Computed values

dissociation of adsorbed HCOOH into adsorbed HCO and OH on Ru(101̄5) with 1.8 cyclopentadienyl (Cp) per nm² already adsorbed, surface cell area 1.69 nm² by harmonic transition-state theory on r2SCAN+rVV10//rev-vdW-DF2 (remark: the same calculation in rev-vdW-DF2 missed its lab check on clean surfaces' barriers; any barrier to entering the layer is left out) -> log10(s_r) at 300 °C, with s_r the reactive sticking coefficient without blocking by the layer 0.0
reaction Ir(C2H4)2(Cp)* → Ir(C2H4)(Cp)* + C2H4* on Ir(211) by harmonic transition-state theory on r2SCAN+rVV10//rev-vdW-DF2 (remark: the same calculation in rev-vdW-DF2 missed its lab check on barriers; it probably has a faster way to split; only an estimate, as no saddle converged; further bonds break past the saddle) -> log10 of the reaction probability per incident gas molecule at 300 °C 0.0
Mo(PF₃)₆(a) → Mo(PF₃)₅(a) + PF₃(a) on hydrogen-precovered molybdenum (110) at 4.6 H nm⁻², surface cell area 1.75 nm² by harmonic transition-state theory on r2SCAN+rVV10//rev-vdW-DF2 (remark: the same calculation in rev-vdW-DF2 missed its lab check on clean surfaces' barriers; any barrier to entering the layer is left out; only an estimate, as no saddle converged; may be too fast, as any rise to the separated fragments isn't counted) -> log10(s_r) at 300 °C, with s_r the reactive sticking coefficient without blocking by the layer 0.0
the reaction CH3OH* → CH3O* + H* on Rh(111) precovered with 1.9 (Cp) per nm², 1.57 nm² cell by harmonic transition-state theory on optB88-vdW//rev-vdW-DF2 (remark: the same calculation in rev-vdW-DF2 missed its lab check on clean surfaces' barriers; any barrier to entering the layer is left out) -> log10(s_r) at 300 °C, with s_r the reactive sticking coefficient without blocking by the layer -3.1